First-principles data

Crystal  System  Method  Lowest zone-center optical phonon frequency (negative if imaginary) [cm⁻¹]
galena (PbS)  biaxial ε∥ = +1.5%, (001) plane  PET-OMat-S (machine-learned potential)  -41.35